Calculated properties

Task: estimate the GGA-PBE result for Ta2NbGe6 (C222).
Answer: mean distance from Nb to its 10 nearest neighbours 2.809 Å

Q: What does GGA-PBE give for NbWMo2Ge4Si4 (P1)?
A: The mean distance from Nb to its 10 nearest neighbours is 2.709 Å.

Task: estimate the GGA-PBE result for TaNb2Ge6 (C222).
Answer: mean distance from Nb to its 10 nearest neighbours 2.810 Å